DFT results

According to MACE-MPA-0 (machine-learned potential), tetragonal FePt₅Zn₄ [P4/mmm] has a lowest optical phonon at the zone centre (negative if imaginary) of 39.37 cm⁻¹.